Computed values

compound & symmetry & theory & result \\
\hline
Ba$_4$BiAsO & I4mm & r2SCAN+rVV10 & u$_{rms}$ of Ba along c at 298 K 0.134 Å; 298 K rms displacement ⟨u_⊥c²⟩^(1/2) of barium atoms 0.137 Å; u$_{rms}$ of Bi along c at 298 K 0.100 Å; 298 K rms displacement ⟨u_⊥c²⟩^(1/2) of bismuth atoms 0.120 Å; u$_{rms}$ of As along c at 298 K 0.105 Å; 298 K rms displacement ⟨u_⊥c²⟩^(1/2) of arsenic atoms 0.123 Å \\
lithium dysprosium tetraphosphate & C2/c & r2SCAN & rms displacement of P along the a axis at 298 K 0.074 Å; P rms displacement from equilibrium along b, ⟨u_b²⟩^(1/2), at 298 K 0.075 Å; u$_{rms}$ of P along c at 298 K 0.078 Å; rms displacement of O along the a axis at 298 K 0.100 Å; O rms displacement from equilibrium along b, ⟨u_b²⟩^(1/2), at 298 K 0.097 Å; u$_{rms}$ of O along c at 298 K 0.099 Å \\
Cs$_2$Li$_2$TiO$_4$ & P-1 & r2SCAN & rms displacement of Ti along the a axis at 298 K 0.085 Å; Ti rms displacement from equilibrium along b, ⟨u_b²⟩^(1/2), at 298 K 0.088 Å; u$_{rms}$ of Ti along c at 298 K 0.103 Å; rms displacement of O along the a axis at 298 K 0.114 Å; O rms displacement from equilibrium along b, ⟨u_b²⟩^(1/2), at 298 K 0.122 Å; u$_{rms}$ of O along c at 298 K 0.129 Å \\
Y2TeO6 & P212121 & r2SCAN & rms displacement of O along the a axis at 298 K 0.083 Å; O rms displacement from equilibrium along b, ⟨u_b²⟩^(1/2), at 298 K 0.083 Å; u$_{rms}$ of O along c at 298 K 0.079 Å \\
zinc hydroxide fluoride & Pnma & r2SCAN & rms displacement of H along the a axis at 298 K 0.184 Å; H rms displacement from equilibrium along b, ⟨u_b²⟩^(1/2), at 298 K 0.173 Å; u$_{rms}$ of H along c at 298 K 0.116 Å; rms displacement of F along the a axis at 298 K 0.100 Å; F rms displacement from equilibrium along b, ⟨u_b²⟩^(1/2), at 298 K 0.106 Å; u$_{rms}$ of F along c at 298 K 0.108 Å \\
Ca(NH3)2(BH4)2 & Pbcn & r2SCAN+rVV10 & rms displacement of N along the a axis at 298 K 0.166 Å; N rms displacement from equilibrium along b, ⟨u_b²⟩^(1/2), at 298 K 0.176 Å; u$_{rms}$ of N along c at 298 K 0.149 Å; rms displacement of H along the a axis at 298 K 0.256 Å; H rms displacement from equilibrium along b, ⟨u_b²⟩^(1/2), at 298 K 0.268 Å; u$_{rms}$ of H along c at 298 K 0.247 Å \\
Ba$_3$In$_2$O$_6$ & I4/mmm & r2SCAN & u$_{rms}$ of Ba along c at 298 K 0.082 Å; 298 K rms displacement ⟨u_⊥c²⟩^(1/2) of barium atoms 0.093 Å; u$_{rms}$ of In along c at 298 K 0.075 Å; 298 K rms displacement ⟨u_⊥c²⟩^(1/2) of indium atoms 0.069 Å; u$_{rms}$ of O along c at 298 K 0.121 Å; 298 K rms displacement ⟨u_⊥c²⟩^(1/2) of oxygen atoms 0.115 Å \\
Pb$_8$Zn(BO$_3$)$_6$ & R-3 & r2SCAN & u$_{rms}$ of O along c at 298 K 0.151 Å; 298 K rms displacement ⟨u_⊥c²⟩^(1/2) of oxygen atoms 0.130 Å \\
triiron tetraoxide & Cmcm & r2SCAN+U & rms displacement of Fe along the a axis at 298 K 0.067 Å; Fe rms displacement from equilibrium along b, ⟨u_b²⟩^(1/2), at 298 K 0.071 Å; u$_{rms}$ of Fe along c at 298 K 0.089 Å; rms displacement of O along the a axis at 298 K 0.073 Å; O rms displacement from equilibrium along b, ⟨u_b²⟩^(1/2), at 298 K 0.075 Å; u$_{rms}$ of O along c at 298 K 0.079 Å \\
NH4(HF)4F & I41/a & r2SCAN+rVV10 & u$_{rms}$ of N along c at 298 K 0.184 Å; 298 K rms displacement ⟨u_⊥c²⟩^(1/2) of nitrogen atoms 0.179 Å; u$_{rms}$ of H along c at 298 K 0.232 Å; 298 K rms displacement ⟨u_⊥c²⟩^(1/2) of hydrogen atoms 0.225 Å; u$_{rms}$ of F along c at 298 K 0.208 Å; 298 K rms displacement ⟨u_⊥c²⟩^(1/2) of fluorine atoms 0.207 Å \\
LaMgAuP$_2$ & P3m1 & r2SCAN & u$_{rms}$ of La along c at 298 K 0.084 Å; 298 K rms displacement ⟨u_⊥c²⟩^(1/2) of lanthanum atoms 0.077 Å; u$_{rms}$ of Mg along c at 298 K 0.089 Å; 298 K rms displacement ⟨u_⊥c²⟩^(1/2) of magnesium atoms 0.102 Å; u$_{rms}$ of Au along c at 298 K 0.140 Å; 298 K rms displacement ⟨u_⊥c²⟩^(1/2) of gold atoms 0.117 Å \\
Ba$_2$HfVO$_6$ & I4/mmm & r2SCAN+U & u$_{rms}$ of Ba along c at 298 K 0.072 Å; 298 K rms displacement ⟨u_⊥c²⟩^(1/2) of barium atoms 0.071 Å; u$_{rms}$ of Hf along c at 298 K 0.058 Å; 298 K rms displacement ⟨u_⊥c²⟩^(1/2) of hafnium atoms 0.053 Å; u$_{rms}$ of V along c at 298 K 0.057 Å; 298 K rms displacement ⟨u_⊥c²⟩^(1/2) of vanadium atoms 0.060 Å \\
Zn2FeSbO6 & R3 & r2SCAN+U & u$_{rms}$ of O along c at 298 K 0.082 Å; 298 K rms displacement ⟨u_⊥c²⟩^(1/2) of oxygen atoms 0.072 Å \\
BaGa2H2 & P-3m1 & r2SCAN & u$_{rms}$ of Ba along c at 298 K 0.110 Å; 298 K rms displacement ⟨u_⊥c²⟩^(1/2) of barium atoms 0.091 Å; u$_{rms}$ of Ga along c at 298 K 0.097 Å; 298 K rms displacement ⟨u_⊥c²⟩^(1/2) of gallium atoms 0.090 Å; u$_{rms}$ of H along c at 298 K 0.138 Å; 298 K rms displacement ⟨u_⊥c²⟩^(1/2) of hydrogen atoms 0.163 Å \\
disodium trititanate & P2$_1$/m & r2SCAN & rms displacement of Na along the a axis at 298 K 0.123 Å; Na rms displacement from equilibrium along b, ⟨u_b²⟩^(1/2), at 298 K 0.139 Å; u$_{rms}$ of Na along c at 298 K 0.211 Å; rms displacement of Ti along the a axis at 298 K 0.074 Å; Ti rms displacement from equilibrium along b, ⟨u_b²⟩^(1/2), at 298 K 0.065 Å; u$_{rms}$ of Ti along c at 298 K 0.073 Å \\
MgMnVS$_4$ & Imm2 & r2SCAN & rms displacement of Mg along the a axis at 298 K 0.102 Å; Mg rms displacement from equilibrium along b, ⟨u_b²⟩^(1/2), at 298 K 0.103 Å; u$_{rms}$ of Mg along c at 298 K 0.100 Å; rms displacement of Mn along the a axis at 298 K 0.093 Å; Mn rms displacement from equilibrium along b, ⟨u_b²⟩^(1/2), at 298 K 0.089 Å; u$_{rms}$ of Mn along c at 298 K 0.095 Å \\
Y$_3$CuSiS$_7$ & P6$_3$ & r2SCAN & u$_{rms}$ of S along c at 298 K 0.089 Å; 298 K rms displacement ⟨u_⊥c²⟩^(1/2) of sulfur atoms 0.084 Å \\
Nb$_{10}$Si$_6$C & P-31m & r2SCAN & u$_{rms}$ of Nb along c at 298 K 0.058 Å; 298 K rms displacement ⟨u_⊥c²⟩^(1/2) of niobium atoms 0.055 Å; u$_{rms}$ of Si along c at 298 K 0.081 Å; 298 K rms displacement ⟨u_⊥c²⟩^(1/2) of silicon atoms 0.058 Å; u$_{rms}$ of C along c at 298 K 0.067 Å; 298 K rms displacement ⟨u_⊥c²⟩^(1/2) of carbon atoms 0.063 Å \\
Li$_{16}$Nb$_2$ON$_8$ & R-3 & r2SCAN & u$_{rms}$ of Li along c at 298 K 0.107 Å; 298 K rms displacement ⟨u_⊥c²⟩^(1/2) of lithium atoms 0.107 Å; u$_{rms}$ of Nb along c at 298 K 0.059 Å; 298 K rms displacement ⟨u_⊥c²⟩^(1/2) of niobium atoms 0.057 Å; u$_{rms}$ of O along c at 298 K 0.075 Å; 298 K rms displacement ⟨u_⊥c²⟩^(1/2) of oxygen atoms 0.078 Å \\
BaLaAgSe$_2$S & Cmcm & r2SCAN+rVV10 & rms displacement of Ag along the a axis at 298 K 0.123 Å; Ag rms displacement from equilibrium along b, ⟨u_b²⟩^(1/2), at 298 K 0.123 Å; u$_{rms}$ of Ag along c at 298 K 0.107 Å; rms displacement of Ba along the a axis at 298 K 0.094 Å; Ba rms displacement from equilibrium along b, ⟨u_b²⟩^(1/2), at 298 K 0.101 Å; u$_{rms}$ of Ba along c at 298 K 0.131 Å \\
Sc$_2$Se$_2$S & C2/m & r2SCAN & rms displacement of S along the a axis at 298 K 0.083 Å; S rms displacement from equilibrium along b, ⟨u_b²⟩^(1/2), at 298 K 0.092 Å; u$_{rms}$ of S along c at 298 K 0.085 Å \\
warwickite MgGaO(BO$_3$) & - & r2SCAN & rms displacement of B along the a axis at 298 K 0.063 Å; B rms displacement from equilibrium along b, ⟨u_b²⟩^(1/2), at 298 K 0.071 Å; u$_{rms}$ of B along c at 298 K 0.061 Å; rms displacement of O along the a axis at 298 K 0.066 Å; O rms displacement from equilibrium along b, ⟨u_b²⟩^(1/2), at 298 K 0.080 Å; u$_{rms}$ of O along c at 298 K 0.067 Å \\
gallium orthotantalate & C2/m & r2SCAN & rms displacement of O along the a axis at 298 K 0.084 Å; O rms displacement from equilibrium along b, ⟨u_b²⟩^(1/2), at 298 K 0.084 Å; u$_{rms}$ of O along c at 298 K 0.077 Å \\
Cs$_2$Li$_2$SiO$_4$ & P-1 & r2SCAN & rms displacement of Cs along the a axis at 298 K 0.128 Å; Cs rms displacement from equilibrium along b, ⟨u_b²⟩^(1/2), at 298 K 0.129 Å; u$_{rms}$ of Cs along c at 298 K 0.144 Å; rms displacement of Li along the a axis at 298 K 0.113 Å; Li rms displacement from equilibrium along b, ⟨u_b²⟩^(1/2), at 298 K 0.111 Å; u$_{rms}$ of Li along c at 298 K 0.126 Å \\